DFT results

With MS2, we obtain for monoclinic YSc2In3Te6 (C2/m) (remark: doubtful: it includes the strain energy of another functional's geometry) a formation energy of -0.90 eV per atom. Calculations on rhombohedral Na2MnSnCl6 (R3) with HSE06 hybrid DFT yield a formation energy of -1.55 eV per atom. Calculations on hexagonal RuW3CN3 (P-6m2) with BEEF-vdW yield a formation energy of 0.11 eV per atom. Calculations on orthorhombic Cs3TaO2S2 (Imm2) (at 1.5 GPa) with WC yield a calculated band gap of 3.27 eV. With DFT (PBEsol), we obtain for rhombohedral La2Te3 (R-3c) an elastic constant C13 of 34.74 GPa, an elastic constant C33 of 43.00 GPa, an elastic constant C44 of 10.37 GPa, a Poisson's ratio (Hill average) of 0.417, a longitudinal speed of sound in a polycrystal of 3.039 km/s and a transverse speed of sound in a polycrystal of 1.147 km/s. Calculations on orthorhombic ordered Ge0.25Sn0.75O2 (Pmmm) with r2SCAN+D3(BJ) yield a volume of 11.3 Å³ per atom. With N12-SX, we obtain for orthorhombic ordered In0.75Al0.25As0.75Sb0.25 (Pmm2) (at 2 GPa) a volume of 27.4 Å³ per atom. With MACE-MPA-0 (machine-learned potential), we obtain for orthorhombic In2BiSbS6 (Pmn21) (+0.75% biaxial strain in the (100) plane) a volume of 26.0 Å³ per atom. Calculations on tetragonal LiCu2VSe4 (P-42m) with HISS+SOC (remark: without LO-TO splitting) yield a highest zone-center phonon of 420 cm⁻¹. With DFT-LDA, we obtain for hexagonal Ni2Ge (P63/mmc) a lowest optical phonon at the zone centre (negative if imaginary) of 99.20 cm⁻¹. Calculations on Zn2SiO4 phase II (at 9 GPa) with r2SCAN+D3(BJ)-ATM yield a static dielectric constant of 10.8. Measurements on Zn2SiO4 (willemite, R-3) at ambient pressure find a static permittivity of 6.6 (ceramic, millimetre-wave frequency). With BEEF-vdW, we obtain for rhombohedral ordered Sc0.5Al0.5N (R3m) (+1% biaxial strain in the (0001) plane) a lowest optical phonon at the zone centre (negative if imaginary) of 172.5 cm⁻¹. Calculations on rhombohedral MgYScHfO6 (R3) (-3.6% biaxial strain in the (0001) plane, other dimensions held) with DFT (PBEsol) yield a lowest optical phonon at the zone centre (negative if imaginary) of 155.0 cm⁻¹, a mean electronic relative permittivity of 4.370, a long-wavelength refractive index (mean over directions) of 2.090 and a birefringence (extraordinary less ordinary index) of -0.030. Calculations on rhombohedral SnPb3Se2Te2 (R3m) with r2SCAN+rVV10 yield a calculated band gap of 0.53 eV. Calculations on cubic Nb3Rh (Pm-3n) (+1.5% biaxial strain in the (001) plane, other dimensions held) with AM05 yield a calculated band gap of 0.00 eV. Measurements on unstrained Nb3Rh (A15, Pm-3n) find a band gap of 0 eV (a metal, no gap). With DFT (PBEsol), we obtain for tetragonal Ba2Sr2P2O (I4/mmm) (+1% biaxial strain in the (001) plane) a lowest optical phonon at the zone centre (negative if imaginary) of 39.75 cm⁻¹. With r2SCAN meta-GGA, we obtain for trigonal InGa5As6 (P3m1) (on the lattice of InGa5P6) a calculated smallest direct gap of 0.859 eV. With r2SCAN meta-GGA, we obtain for monoclinic Sc6Bi2SbS3 (C2/m) (-1.6% uniaxial strain along [010]) a longest distance from Sb to its first shell of neighbours of 2.917 Å and a mean transverse strain of 0.417 %. With DFT (PBEsol), we obtain for rhombohedral ScTaN2 (R3m) a lattice constant a of 3.032 Å, a lattice constant c of 16.16 Å, a density of 9.835 g/cm³ and a mean distance to the nearest neighbour of 2.176 Å. With DFT-LDA, we obtain for tetragonal CsMgAs (P4/nmm) a volume of 28.5 Å³ per atom. With PET-OMat-S (machine-learned potential), we obtain for tetragonal WIr4Al3 (P4/mmm) a bulk modulus of 252 GPa. Calculations on Ra2CdSeO6 (Fm-3m) (on the lattice of Ra2ZnSeO6) with HSE06 hybrid DFT (remark: without LO-TO splitting) yield a highest zone-center phonon of 741 cm⁻¹. Calculations on monoclinic Hg3As2I2 (C2/m) (at 2 GPa) with r2SCAN+D3(BJ)+SOC yield a volume of 28.9 Å³ per atom. Calculations on orthorhombic ordered Zn0.4Cd0.6S0.2Se0.8 (Imm2) with r2SCAN meta-GGA yield a formation energy of -0.80 eV per atom. With HSE06 hybrid DFT, we obtain for rhombohedral ordered HgS0.4Se0.6 (R3m) a calculated band gap of 0.00 eV. Calculations on InSe (R-3m) with DFT-LDA (remark: without LO-TO splitting) yield a highest zone-center phonon of 230 cm⁻¹. In experiments on InSe (γ (3R), R3m), the highest zone-centre phonon is 225 cm⁻¹ (single crystal, A1 nonpolar mode, Raman scattering). Calculations on tetragonal ScAu4 (I4/m) with DFT-LDA yield a density of states within about 0.2 eV of the Fermi level of 0.293 states/eV per atom. Calculations on tetragonal BaMnGa2Ge (P4/mmm) (-1.2% biaxial strain in the (100) plane) with N12 yield a volume of 19.6 Å³ per atom. Calculations on Al2Te3 (R-3m) with r2SCAN+rVV10 yield a density of 5.306 g/cm³, a mean distance to the nearest neighbour of 2.746 Å, a lattice constant a of 4.005 Å, a lattice constant c of 29.53 Å and a mean distance from the Al site to its 6 nearest neighbours of 2.836 Å. In experiments on Al2Te3 (phase not stated), the density is 4.54 g/cm³. With PET-OMAD-S (machine-learned potential), we obtain for NbRhPb (F-43m) (remark: without LO-TO splitting) a highest zone-center phonon of 203 cm⁻¹. Calculations on triclinic AuGaTe2 (P1) (+1% biaxial strain in the (001) plane, other dimensions held) with TASK yield a calculated smallest direct gap of 1.243 eV. Calculations on triclinic ordered Zn0.5Cd0.5AlBr4 (P1) with HSE06+D3(BJ) yield a calculated band gap of 3.72 eV.